{"compound": "gas-phase formation of Ti(CH3O)(CH3)Cl2 and HCl from Ti(CH3)Cl3 and CH3OH by protonolysis", "method": "transition-state theory with Eckart tunneling on ωB97M-V//ωB97X-D3(BJ)", "remark": "this method missed its lab check on rates", "log₁₀ of the second-order rate constant (cm³ molecule⁻¹ s⁻¹) in the infinite-pressure limit at 100 °C": -16.7, "log₁₀ of the second-order rate constant (cm³ molecule⁻¹ s⁻¹) in the infinite-pressure limit at 200 °C": -16.2, "log₁₀ of the second-order rate constant (cm³ molecule⁻¹ s⁻¹) in the infinite-pressure limit at 300 °C": -15.8, "log₁₀ of the second-order rate constant (cm³ molecule⁻¹ s⁻¹) in the infinite-pressure limit at 400 °C": -15.5}